Calculated properties

Q: What does r²SCAN give for an H atom (of a hydroxyl; nearest O at 0.983 and 1.90 Å; its O has Ga at 1.91 Å (which has 4 O), Ga at 1.98 Å (5 O), In at 2.50 Å (6 O)) at interstitial H (charge +1; as a hydroxyl; nearest metals Ga at 2.4 Å, Ga at 2.5 Å, Ga at 2.8 Å, Ga at 2.8 Å and In at 3.2 Å) in non-crystalline In–Ga–Zn oxide with [In]:[Ga]:[Zn] = 2:3:1 (remark: such values missed their lab check, which had only other elements; a learned potential made the glass)?
A: The nuclear quadrupole coupling constant C_Q of ²H is 0.237 MHz and the electric-field-gradient (EFG) asymmetry η is 0.09.